Calculated properties

PET-OMAD-S+D3(BJ) (machine-learned potential) run on orthorhombic In5Al2NAs6 in Imm2, orthorhombic (remark: without LO-TO splitting) finished: top zone-centre optical mode = 401 cm^-1
EAM (force field) run on gamma-TiCu in P4/nmm, at 1.5 GPa (remark: without LO-TO splitting) finished: top zone-centre optical mode = 274 cm^-1